Computed values

Crystal & Symmetry & Theory & Result \\
\hline
La$_{2}$Zn$_{2}$Al & C2/m, monoclinic & DFT (r2SCAN) & shortest Zn–Zn distance 2.54 Å; d$_{NN}$(Zn–Al) 2.59 Å; d$_{NN}$(La–Zn) 3.16 Å \\
ethylene glycol (C$_{2}$H$_{6}$O$_{2}$) & - & hybrid DFT (HSE06) & theoretical energy band gap 7.4 eV \\